* MoNiP2 in P63/mmc: r2SCAN meta-GGA density 6.72 g/cm³, energy above competing phases -31 meV/atom, cohesive energy 4.89 eV/atom, states at Fermi level 0.26 per eV per atom
* Ca5Au2 in C2/c: r2SCAN meta-GGA (remark: another defect is cheaper) energy of the cheapest swap of two unlike atoms 2.11 eV
* Ca2Zn2P3 in C2/m, No. 12: r2SCAN meta-GGA volume 20 Å³/atom
* In2TeSe2 in I41md: r2SCAN meta-GGA shear modulus 11 GPa, Young's modulus 27 GPa
* BiBr2F in Immm, No. 71: r2SCAN+rVV10 net magnetic moment 0.0 μB/atom
* Ti16Al48B in Fm-3m, No. 225, non-spin-polarized: r2SCAN meta-GGA formation energy -0.4 eV/atom
* GaNb3O9 in Pmc21, No. 26: r2SCAN meta-GGA net magnetic moment 0.0 μB/atom
* TlAuTe3 in P21/m: r2SCAN+rVV10 net magnetic moment 0.0 μB/atom
* yttrium oxytelluride in I4/mmm, No. 139: an optimally tuned hybrid with spin-orbit coupling computed band gap 2.0 eV
* ZrSiO4 in I41/amd, (100) surface: the study of adsorption in HSE06 (starting from r2SCAN's structures) adsorption energy of H2O by HSE06 -0.89 eV
* (001) MgTiNi surface in P4/nmm, No. 129: r2SCAN meta-GGA (remark: on (001), N next to Mg, H to Ni) energy of NH3's fragments side by side in r2SCAN -1.24 eV
* ZrO2 in Pbcn: r2SCAN meta-GGA density 5.48 g/cm³, energy above competing phases 41 meV/atom, cohesive energy 7.49 eV/atom; vs observed: ZrO2 (phase not stated): density 5.68 g/cm³ (powder, 298 K), cohesive energy 7.7 eV per atom (heat of atomization, solid oxide)